* wurtzite magnesium telluride, magnesium-site rhenium, site fraction 1/24: SCAN+rVV10 (remark: doubtful: it includes the strain energy of another functional's geometry) energy of substitution 6.04 eV